DFT results

crystal	theory	result
10 µm of 3C-C, doped to 1e16 cm⁻³	VASP (mBJ)	breakdown voltage 1560 V; peak E-field at breakdown 3.12 MV/cm; E-field for an electron avalanche coefficient of 10⁴ cm⁻¹ 5.38 MV/cm
cubic (3C) BP layer with a thickness of 14 µm and a doping density of 2 × 10¹⁵ cm⁻³	PBE bands corrected to HSE06 with PBE electron-phonon scattering, in energy-diffusion and device equations	breakdown voltage 650 V; peak E-field at breakdown 0.734 MV/cm
cubic (3C) SiC layer with a thickness of 20 µm and a doping density of 4 × 10¹⁵ cm⁻³	VASP (mBJ)	breakdown voltage 1280 V; peak E-field at breakdown 1.34 MV/cm; E-field for an electron avalanche coefficient of 10⁴ cm⁻¹ 1.52 MV/cm
WZ-AlGaN2 layer (thickness d = 20 µm, doping N = 4 × 10¹⁵ cm⁻³)	VASP (mBJ)	breakdown voltage 7990 V; peak E-field at breakdown 4.82 MV/cm; log10(J_tunnel) at VBR -8.96 A/cm²; E-field for an electron avalanche coefficient of 10⁴ cm⁻¹ 5.65 MV/cm; electron drift velocity at breakdown 0.753 10⁷ cm/s
4H-GaN (thickness 10 µm, doping 2e15 cm⁻³)	VASP (PBE)	breakdown voltage 1690 V; log10(J_tunnel) at VBR -0.848 A/cm²; electron drift velocity at breakdown 1.03 10⁷ cm/s; ionization threshold energy of holes 2.98 eV
InP film of thickness 0.5 µm and doping density 3 × 10^16 cm^-3	VASP (mBJ)	breakdown voltage 27.6 V; log10(J_tunnel) at VBR -13 A/cm²; electron drift velocity at breakdown 0.532 10⁷ cm/s